First-principles data

[r2SCAN] Be2SiC2 (P63cm): compression modulus = 207 GPa
[r2SCAN] W₄Ni₂Rh₃Ir₇ (P-4m2, #115) (remark: the magnetic order is undecided): magnetic moment = 0.00 μB per atom
[r²SCAN+rVV10] CaMgW₂N₄ (P-3m1, #164): cell volume per atom = 10.4 Å³ per atom
[r2SCAN] Zr₄CuAl₇ (P2/m, #10): magnetic moment = 0.00 μB per atom
[r2SCAN] LaYCu4 (Immm): cell volume per atom = 19.4 Å³ per atom
[r2SCAN] KTaN₂ (R3, #146): compression modulus = 30 GPa
[r2SCAN] Na₂PdSe₂ (Immm, #71): high-frequency dielectric constant ε∞ (r2SCAN) = 7.61
[r2SCAN] RbLiHfO₃ (C2/c, #15): heat of formation = -2.79 eV atom⁻¹
[r²SCAN+rVV10] MgInAlP2Se (Pc): cell volume per atom = 23.8 Å³ per atom
[OFR2] TaNiGe (Pnma, #62): density = 12.49 g/cm3, DOS(EF) = 0.47 per eV per atom
[r2SCAN] ZrAl (Pbam): cell volume per atom = 19.3 Å³ per atom
[r2SCAN] Ta₃Sn₂C₂ (R-3m, #166): magnetic moment = 0.00 μB per atom
[r²SCAN+rVV10] HgSn₈Se₈ (P2₁3, #198), spin-unpolarized: calculated minimum direct band gap = 0.73 eV
[HSE06] LaAl₃O₆ (C2/c, #15): cell volume per atom = 13.1 Å³ per atom
[r2SCAN] HfTa₃Co₂ (Fmm2, #42), (113)-oriented surface, spin-unpolarized: surface energy γ = 2.59 J m-2
[r2SCAN] Ag₄ScSn₃Te₈ (R-3m, #166), (01-12)-oriented surface: surface energy γ = 0.35 J m-2